Simulation summary

Crystal	Space group	Case	Theory	Remark	θD^el [K]
Mn3 Sn1	Pm-3m, No. 221	-	PBEsol	not the ground state	302.8
Sr4Ni3P	Pmm2	on the lattice of Sr4Pt3P	r2SCAN	-	224.4
Ba1 Bi2 Pd1	Cmcm, No. 63	-	PBEsol	-	159.8
CdHgTe2	P4/mmm	-	r2SCAN	-	177.7
Ge2 V1	I4/mmm, No. 139	-	r2SCAN	-	526.2
O6 Pd2 Zr1	P-31m, No. 162	-	LDA	-	550.6
Li2 Pd1 Sr1	Cmcm, No. 63	-	PBEsol	-	224.3
ordered CsAl0.5Ga0.5S2	C2, No. 5	-	PBEsol	-	134.2
Al3 Mn1 Ni2	P4/mmm, No. 123	-	PBEsol	-	556.0
Li1 Sb1 Sr1	P6_3/mmc, No. 194	-	HSE06	-	282.5
Al2 N4 Sn1 Zn1	I-42m, No. 121	-	PBEsol	-	604.3
Cs2 Hg1 K2 Sb2	R-3m, No. 166	-	PBEsol	-	96.39